{"compound": "intact Al–O bond near the amorphous Al₂O₃/amorphous Si₃N₄ interface", "system": "1.1 Å into the amorphous Al2O3 from interface 1, total charge 0, reaction: Al-O + H2 → Al-H + H-O", "method": "RPBE + transition-state theory with a kT/h prefactor", "remark": "one path at one site in one model; not checked against measurements", "log10 of the ZPE-corrected forward rate constant in s⁻¹ at 125 °C": -7.0, "log10 of the ZPE-corrected forward rate constant in s⁻¹ at 400 °C": 1.4, "log10 of the ZPE-corrected reverse rate constant in s⁻¹ at 125 °C": 8.8, "log10 of the ZPE-corrected reverse rate constant in s⁻¹ at 400 °C": 10.7}
{"compound": "a Si dangling bond (backed by three Si) near the interface of HfSiO4 on Si(001)", "system": "0.5 Å into the Si from interface 2, the lower (001) face of Si against HfSiO4, total charge 0, reaction: Si-H + H2O → Si-OH + H2", "method": "HISS + transition-state theory with a kT/h prefactor", "remark": "one path at one site in one model; an end point may not be fully relaxed; not checked against measurements", "log10 of the ZPE-corrected forward rate constant in s⁻¹ at 125 °C": -3.1, "log10 of the ZPE-corrected forward rate constant in s⁻¹ at 400 °C": 3.7, "log10 of the ZPE-corrected reverse rate constant in s⁻¹ at 125 °C": -10.4, "log10 of the ZPE-corrected reverse rate constant in s⁻¹ at 400 °C": -0.7}
{"compound": "normal Ge-O bond close to the Ge(001)/GeO₂ interface", "system": "1.4 Å into the amorphous GeO2 from interface 1, total charge 0, reaction: among the atoms of Ge-O + H2O, a step that breaks Ge-O and O-H and forms Ge-O and O-H", "method": "r2SCAN+rVV10 + transition-state theory with a kT/h prefactor", "remark": "one path at one site in one model; a more direct path may be much lower; more than one step, with one saddle converged; not checked against measurements", "log10 of the ZPE-corrected forward rate constant in s⁻¹ at 125 °C": 6.3, "log10 of the ZPE-corrected forward rate constant in s⁻¹ at 400 °C": 9.2, "log10 of the ZPE-corrected reverse rate constant in s⁻¹ at 125 °C": 9.3, "log10 of the ZPE-corrected reverse rate constant in s⁻¹ at 400 °C": 11.0}
{"compound": "non-defective Si-N bond near the interface of a nitrided SiO₂ layer on Si(001)", "system": "1.5 Å into the amorphous SiO2 from interface 1, total charge 0, reaction: Si-N + NH3 → Si-NH2 + H-N", "method": "r2SCAN+rVV10 + transition-state theory with a kT/h prefactor", "remark": "one path at one site in one model; the bonds that change differ from those named; not checked against measurements", "log10 of the ZPE-corrected forward rate constant in s⁻¹ at 125 °C": 3.8, "log10 of the ZPE-corrected forward rate constant in s⁻¹ at 400 °C": 7.7, "log10 of the ZPE-corrected reverse rate constant in s⁻¹ at 125 °C": 9.1, "log10 of the ZPE-corrected reverse rate constant in s⁻¹ at 400 °C": 10.9}
{"compound": "Ga DB backed by three N atoms near the Al₀.₂₅Ga₀.₇₅N(0001)/Al₂O₃ interface", "system": "0.9 Å into the Al0.25Ga0.75N from interface 1, the Ga face, (0001), of Al0.25Ga0.75N against Al2O3, total charge 0, reaction: among the atoms of Ga-F + H2O, a step that breaks Ga-F, O-Al, Al-F and O-H and forms O-H, Al-O and Al-F", "method": "r2SCAN+rVV10 + transition-state theory with a kT/h prefactor", "remark": "one path at one site in one model; a more direct path may be much lower; the reactants have a lower arrangement; not checked against measurements", "log10 of the ZPE-corrected forward rate constant in s⁻¹ at 125 °C": 2.6, "log10 of the ZPE-corrected forward rate constant in s⁻¹ at 400 °C": 7.0}
{"compound": "N3≡Si• dangling bond near the Si₃N₄/Al₀.₂₅Ga₀.₇₅N polar-face interfaces", "system": "5.1 Å into the amorphous Si3N4 from interface 2, the N face, (000-1), of Al0.25Ga0.75N against Si3N4, total charge 0, reaction: among the atoms of Si-H + NH3, a step that breaks Si-H, Si-H and N-H and forms Si-H, Si-H and H-N", "method": "r2SCAN + transition-state theory with a kT/h prefactor", "remark": "one path at one site in one model; a more direct path may be much lower; not checked against measurements", "log10 of the ZPE-corrected forward rate constant in s⁻¹ at 125 °C": -9.5, "log10 of the ZPE-corrected forward rate constant in s⁻¹ at 400 °C": -0.1, "log10 of the ZPE-corrected reverse rate constant in s⁻¹ at 125 °C": -9.5, "log10 of the ZPE-corrected reverse rate constant in s⁻¹ at 400 °C": -0.1}
{"compound": "O vacancy close to the Si(001)/HfO₂ interface", "system": "1.1 Å into the amorphous HfO2 from interface 1, the upper (001) face of Si against HfO2, total charge +2, reaction: H in the O vacancy + H on a nearby anion → the vacancy + H2", "method": "HSE06 + transition-state theory with a kT/h prefactor", "remark": "one path at one site in one model; not checked against measurements", "log10 of the ZPE-corrected forward rate constant in s⁻¹ at 125 °C": -22.1, "log10 of the ZPE-corrected forward rate constant in s⁻¹ at 400 °C": -7.5}
{"compound": "SiO₂ on pseudomorphic Si₀.₅Ge₀.₅(001) with the in-plane lattice constant of Si", "system": "Si dangling bond (backed by two Si and one Ge, a model of the Pb1 centre) near the interface, 1.0 Å into the Si0.5Ge0.5 from interface 1, total charge -1, reaction: Si-H + H in a bond of the channel → bare Si + H2", "method": "HSE06 + transition-state theory with a kT/h prefactor", "remark": "one path at one site in one model; the bonds that change differ from those named; this method missed its lab check", "log10 of the ZPE-corrected forward rate constant in s⁻¹ at 125 °C": -1.2, "log10 of the ZPE-corrected forward rate constant in s⁻¹ at 400 °C": 4.8}